Calculated properties

r²SCAN predicts that a random alloy of Ta1.5Mo1.5B2 (space group P4/mbm) has a ΔH_mix of -26.7 meV atom⁻¹, a regular-solution coefficient of the mixing energy of -0.178 eV per shared site, a crystal density of 12.14 g/cm^3 and a (V − V_Vegard)/V_Vegard of 0.0 %.